Co-doped (10$\bar{1}$1)[1$\bar{2}$10] symmetric tilt grain boundary in hcp Ru, sitting substitutionally on Ru positions, solute excess counted as 1.52 solute atoms per nm² by LDA (remark: the functionals differ on the solute's moment) → m_Co, magnetic moment of the Co solute 0.00 μB